crystal; symmetry; theory; energy of formation [eV per atom]
tetrapotassium orthosilicate; #114; r²SCAN; -2.16
ScAu2Al; #225; r2SCAN+rVV10; -0.73
hexahydroborite (Ca[B(OH)4]2·2H2O); -; r2SCAN+rVV10; -1.61
KHgF3; #51; r²SCAN; -2.18